formula	symmetry	system	theory	remark	E_strain [meV atom⁻¹]
Ru2MoNb3	P4/mmm	-2% biaxial strain in the (001) plane	PBEsol	doubtful	15.97